{"formula": "GaIn3Sb4", "sg": "P-43m", "xc": "G0W0@HSE06 with spin-orbit coupling", "inversion energy by G0W0 (negative if inverted) [eV]": 0.15, "margin of the class by G0W0 [eV]": 0.15}
{"formula": "PbGa2Te", "sg": "I-42d", "xc": "G0W0@HSE06 with spin-orbit coupling", "inversion energy by G0W0 (negative if inverted) [eV]": -0.80, "margin of the class by G0W0 [eV]": 0.09}
{"formula": "MoAlB MAB phase", "sg": "Cmcm", "xc": "G0W0@HSE06 with spin-orbit coupling", "inversion energy by G0W0 (negative if inverted) [eV]": -0.30, "margin of the class by G0W0 [eV]": 0.30}